[r²SCAN] NiInNbS3 in Cmcm: formation energy = -0.81 eV per atom
[r2SCAN+U] Mn2TiSnO6 in R3: bulk over shear modulus = 2.19, longitudinal sound speed = 7.37 km/s, transverse sound speed = 3.93 km/s, mean sound speed = 4.39 km/s, Debye temperature = 583 K, minimum lattice thermal conductivity = 1.7 W/(m K)
[r²SCAN] Sr3Th3NpN8 in R-3m: formation energy = -1.49 eV per atom
[r2SCAN+rVV10 shifted to the HSE06 gap] PdO2 in P-3m1: refractive index at 589 nm (across c) = 3.57, refractive index at 589 nm (along c) = 2.78
[r²SCAN] Al2(SeO4)3 in R-3: gap slope with pressure = 59.5 meV/GPa, calculated gap slope with log volume = -3.62 eV, calculated least direct gap slope with log volume = -3.78 eV, hydrostatic bulk modulus = 60.9 GPa
[r²SCAN] Sr8Mg2Zn in C2/m: volume = 44.0 Å³ per atom
[r²SCAN] Y2In2Al in C2/m: mean Bader charge (Y) = 1.52 e, mean Bader charge (In) = -1.45 e, mean Bader charge (Al) = -0.14 e
[r2SCAN+rVV10] C13H18N2O4 in Cc: bulk modulus = 13 GPa
[r²SCAN] Sr4AuZn3 in Pmm2: shear modulus = 10.6 GPa, Young's modulus = 28.3 GPa, Poisson ratio = 0.34, density = 5.00 g/cm³, hydrostatic bulk modulus = 29.0 GPa, universal anisotropy index = 0.51
[r2SCAN+rVV10] C16H11Cl2NO4 in P-1: energy above hull = 311 meV/atom, cohesive energy = 5.15 eV/atom, density = 1.64 g/cm³
[r²SCAN] RuPdPt6 in P4/mmm: resistivity times mean free path along worst axis = 8.14 ×10⁻¹⁶ Ω m²
[r²SCAN] Dy9Sb5O5 in P4/n: width of hyperbolic range = 0.38 eV, mean interband ε2 from 800 to 2500 nm = 2.8
[r²SCAN] Cu3Si in Pmm2 (remark: metallic, and in good metals electrons carry most of the heat): bulk over shear modulus = 2.70, longitudinal sound speed = 5.54 km/s, transverse sound speed = 2.76 km/s, mean sound speed = 3.09 km/s, Debye temperature = 406 K, minimum lattice thermal conductivity = 1.2 W/(m K)
[r²SCAN] Cs2AgSc3F12 in R-3m: distance to the next valence band = 0.00 eV
[r²SCAN] KErO2 in R-3m: elastic constant (C11) = 218 GPa, elastic constant (C12) = 58.4 GPa, elastic constant (C13) = 38.5 GPa, elastic constant (C33) = 158 GPa, elastic constant (C44) = 39.4 GPa, elastic constant (C14) = 6.2 GPa
[r²SCAN] Ni2AlSi2 in P-3m1: shear modulus = 63.7 GPa, Young's modulus = 170 GPa, Poisson ratio = 0.33, density = 5.32 g/cm³, hydrostatic bulk modulus = 170 GPa, universal anisotropy index = 1.1
[HSE] RbTl2TmCl6 in R-3 (remark: 4f levels left out): calculated band gap = 5.08 eV
[r²SCAN] Pt2Ag13 in P-1: electrons per atom (filled shells, Pt 5d) = 9.3, band centre from the Fermi level (filled shells, Pt 5d) = -2.37 eV, electrons per atom (filled shells, Ag 4d) = 9.9, band centre from the Fermi level (filled shells, Ag 4d) = -4.70 eV
[r²SCAN] NiCu4Ga in C2/m (remark: metallic, and in good metals electrons carry most of the heat): bulk over shear modulus = 3.13, longitudinal sound speed = 5.09 km/s, transverse sound speed = 2.41 km/s, mean sound speed = 2.71 km/s, Debye temperature = 356 K, minimum lattice thermal conductivity = 1.1 W/(m K)
[r²SCAN] Mg2Rh3O8 in C2/m: plasma frequency = 1.31 eV, rms Fermi velocity = 1.44 ×10⁵ m/s, resistivity times mean free path = 44.3 ×10⁻¹⁶ Ω m², lowest plasma frequency = 0.27 eV, highest plasma frequency = 2.10 eV, resistivity times mean free path along best axis = 17.5 ×10⁻¹⁶ Ω m²
[r²SCAN] tetragonal KN3: electrons per atom (filled shells, K 3p) = 6.0, band centre from the valence band top (filled shells, K 3p) = -12.35 eV, electrons per atom (filled shells, N 2p) = 3.3, band centre from the valence band top (filled shells, N 2p) = -4.07 eV
[r2SCAN+rVV10] CsTmS2 in P63/mmc: formation energy = -2.18 eV per atom
[r²SCAN] TiNb14Pt in Cmmm: field gradient Vzz (Ti) = 4.68 ×10²¹ V/m², field gradient's asymmetry (Ti) = 0.30, quadrupole coupling size (Ti) = 28.0 MHz, highest NQR line (Ti) = 5.94 MHz
[r²SCAN] SrThN2 in R-3m: energy above hull = 0.0 meV/atom, cohesive energy = 5.86 eV/atom, density = 7.89 g/cm³, formation energy with spin-orbit coupling = -1.537 eV/atom